Within DFT (r2SCAN), PtMo2W (P4/mmm) is found to have a bulk modulus K of 292 GPa.